Computed values

compound  symmetry  functional  E_f [eV atom⁻¹]
Na2ClBr  R-3m, rhombohedral  PET-OMat-S+D3(BJ) (machine-learned potential)  -2.0
Fe-Co-Ni compound Fe2Co3Ni3  P-4m2, tetragonal  PET-OMat-S (machine-learned potential)  0.0